compound  symmetry  system  functional  remark  result
Mg3BeTeS3  R3m  -  r2SCAN+D4  -  average volume per atom 22.4 Å³/atom
cesium sodium indium chloride (CsNa2InCl6)  R3  -  GGA-PBEsol  -  static εr 7.5
intermetallic TaRhPtPd  I-4m2  -  HISS  -  calculated Eg 0.00 eV
LaPrPt10  Immm  -  GGA-PBEsol  -  electronic DOS in a window of about ±0.4 eV centered on the Fermi energy 1.146 states/eV per atom; spin polarization ratio near the Fermi energy 42.02 %; max. atomic spin moment ms 1.866 μB; ΔH_mix relative to PrPt5 (P6/mmm) and LaPt5 (P6/mmm) -1.582 meV per atom
Cu2AgAsTe4  I-42m  under biaxial strain of +1.6% in the (001) plane, other dimensions fixed  r²SCAN  -  electronic DOS in a window of about ±0.2 eV centered on the Fermi energy 0.233 states/eV per atom; E_strained − E_unstrained 4.936 meV per atom; mean in-plane stress (negative in compression) 1.689 GPa
ScB4N5  I-4m2  -  r²SCAN  -  average volume per atom 7.2 Å³/atom
titanium selenide (Ti2Se)  P63/mmc  -  r²SCAN  -  D_calc 5.513 g/cm³; average nearest-neighbor distance 2.592 Å; cell parameter a 3.284 Å; unit-cell edge length c 11.27 Å; ⟨d⟩ from the Ti site to its 6 NNs 2.710 Å
Al3P2As  P3m1  under biaxial strain of +2.25% in the (0001) plane, other dimensions fixed  HSE  -  calculated Eg 2.19 eV
cesium gold bromide (Cs3Au2Br)  Immm  -  r²SCAN  -  harmonic average of the effective mass of holes over crystal directions 1.040 m₀
thallium strontium lead selenide (Tl2SrPb2Se4)  C2/m  -  r²SCAN  doubtful  harmonic average of the effective mass of holes over crystal directions 0.604 m₀
MgZnCd5Te7  Cm  -  r²SCAN  -  ΔEf -0.63 eV atom⁻¹
Lu2Si2O7  C2/m  -  mBEEF  -  ΔEf -3.52 eV atom⁻¹
NbZr3CN3  Amm2  -  LDA  doubtful: it includes the strain energy of another functional's geometry  ΔEf -1.71 eV atom⁻¹
intermetallic PtPdNi4  F-43m  -  WC  -  electronic DOS in a window of about ±0.2 eV centered on the Fermi energy 1.720 states/eV per atom; spin polarization ratio near the Fermi energy -69.99 %; max. atomic spin moment ms 0.674 μB
β-HfBaP2O8  -  -  r2SCAN+D3(BJ)  -  calculated Eg 5.10 eV
Ga3AlRb4Si2Ge2  Imm2  uniaxially strained by +2.4% along [001], zero transverse strain  r2SCAN50  doubtful: the k-mesh, or the interpolation on it, may be too coarse  calculated Eg^dir 2.380 eV
Pb2Sn2SSe3  R3m  -  TASK  -  harmonic average of the effective mass of holes over crystal directions 0.135 m₀
Ni3PtSi8  Pm-3m  -  GGA-PBEsol  -  electronic DOS in a window of about ±0.4 eV centered on the Fermi energy 0.286 states/eV per atom; ω_max(Γ) of the simulation cell 433.9 cm^-1; ΔH_mix relative to NiSi2 (Fm-3m) and PtSi2 (Fm-3m) 18.55 meV per atom
magnesium zinc oxide (MgZnO2)  I41/amd  -0.8% [001] uniaxial strain  GGA-PBEsol  -  E_strained − E_unstrained 0.390 meV per atom; stress along the uniaxial loading direction (positive for tension) -1.507 GPa
scandium gallium aluminum nitride (ScGaAlN3)  Imm2  +1.5% [010] uniaxial strain  HSE06+BSE  -  refractive index at 589 nm including excitonic effects 2.740
intermetallic MnPd8  I4/mmm  -  MACE-MPA-0 (machine-learned potential)  -  ΔEf -0.12 eV atom⁻¹
cesium aluminum hydride (CsAlH2)  Cmcm  -  r²SCAN  -  effective mass of electrons 0.29 m₀
intermetallic LaScGa2  Fm-3m  -  PET-OMAD-S (machine-learned potential)  -  longitudinal sound speed in the polycrystalline material 4.056 km/s; S-wave velocity of the polycrystalline material 2.013 km/s; Debye temperature from elastic constants 240.3 K
intermetallic Zr5In  P-62m  -  HSE  -  calculated Eg 0.00 eV
HfNb5N6  P-6m2  -  r²SCAN  -  D_calc 9.316 g/cm³; average nearest-neighbor distance 2.212 Å; cell parameter a 2.993 Å; unit-cell edge length c 16.71 Å; ⟨d⟩ from the Hf site to its 6 NNs 2.247 Å
barium palladium hydride (BaPdH6)  R-3m  -  PBEsol+SOC  -  effective mass of electrons 0.36 m₀
Ga4P2AsSb  P3m1  +2% uniaxial strain along [1-100], other dimensions held  CAM-B3LYP  -  calculated Eg^dir 2.591 eV; E_strained − E_unstrained 4.404 meV per atom; stress along the uniaxial loading direction (positive for tension) 3.035 GPa
Y4N2Br5Cl  Cm  -  HSE  -  ΔEf -2.13 eV atom⁻¹
Cu2SnS3  Cc  -  OFR2  -  calculated Eg 0.00 eV
AlNO4  P21  -  HSE  -  ⟨d⟩ from the N site to its 4 NNs 1.349 Å
Zr4N3O  Cmmm  -  HSE  -  electronic DOS in a window of about ±0.2 eV centered on the Fermi energy 0.297 states/eV per atom
Hf3Bi  Pm-3n  -  GGA-PBEsol  -  electronic DOS in a window of about ±0.2 eV centered on the Fermi energy 1.236 states/eV per atom; elastic tensor component C11 221.9 GPa; elastic tensor component C12 57.36 GPa; elastic tensor component C44 -11.70 GPa